[PBE] Ge₃Si₇ [#160], under biaxial strain of -1.5% in the (0001) plane: a-axis length = 3.862 Å, c lattice constant = 48.27 Å, calculated density = 3.312 g/cm³, average nearest-neighbour interatomic distance = 2.371 Å, shortest Si nearest-neighbour distance = 2.362 Å, maximum distance from Si to its first-shell neighbors = 2.423 Å
[PW91] fluorite-type barium difluoride: lowest Γ-point phonon frequency excluding acoustic modes (imaginary reported as negative) = 170.9 cm^-1